First-principles data

LiScRhSb (space group F-43m) was studied in r2SCAN, where its hole eff. mass (directional harmonic avg.) equals 0.328 m0.